We ran HSE06 hybrid DFT on ZnAu2IrSc4 (R-3m, rhombohedral) (at the lattice parameters of Sc4IrCu2Zn) and found that its theoretical VBM–CBM gap is 0.0 eV.